Computed values

formula & symmetry & method & hole mass (in the ab plane) [m_e] \\
\hline
LaCeMn2Sb2O2 & P4mm & r2SCAN meta-GGA & 6.2 \\